Simulation summary

When strontium peroxide [Pa-3] is calculated with TM, the directional harmonic mean hole mass ⟨1/mh*⟩⁻¹ is 1.698 m₀. We ran rVV10 on C4H10N2S4 [P21/c] (remark: doubtful) and found that its directional harmonic mean hole mass ⟨1/mh*⟩⁻¹ is 1.312 m₀.